Simulation summary

| formula | symmetry | case | method | result |
|---|---|---|---|---|
| lithium barium aluminum fluoride LiBaAlF6 | P312, trigonal | (11-20) slab, 5.1 Å thick | HSE06 | VBM depth below vacuum 9.50 eV |
| SnPb7Se3Te5 | P1, triclinic | - | MGGAC | calculated largest gap near E_F 0.622 eV; calculated gap between the highest occupied and lowest unoccupied levels 0.622 eV |